Crystal  Space group  System  Method  Result
MgHg₄Se₅(100) surface  I4̄m2, #119  4.3 Å thick layer  N12-SX  electron affinity χ 3.74 eV
KNO₂(010) surface  P2₁/c, #14  4.8 Å thick layer  DFT-HSE06  ionization potential (IP) 6.34 eV